| Compound | Symmetry | Functional | Calculated band-gap energy [eV] | expt. |
|---|---|---|---|---|
| BaLiN | P6_3/mmc | HSE | 1.42 | - |
| A15 elemental chromium | - | r²SCAN | 0.00 | Cr (phase not stated): band gap = 0 eV (metallic, no gap) |
| MoAl5La5SrO18 | P4mm | HSE | 0.00 | - |
| dicalcium stannate | Pbam | DD-r²SCANH with spin-orbit coupling | 5.74 | band gap = 5.05 eV |
| α-quartz silicon(IV) oxide | P3_221 | HSE | 7.78 | band gap = 8.9 eV (α-quartz) |
| PdBa4N2Br | R-3m | r²SCAN+rVV10 | 0.00 | - |
| Cd9PbTl6Te6F14 | I-4m2 | HSE | 1.92 | - |
| ScRbSiO4 | I-4 | evGW0 | 7.48 | - |